Q: What does WC give for PbTaSi2C2Ge2 (P2) (remark: doubtful: it includes the strain energy of another functional's geometry)?
A: The enthalpy of mixing ΔH_mix from the Cmm2 end members PbSi3C2Ge2 and PbTa3C2Ge2 is 28.50 meV/atom.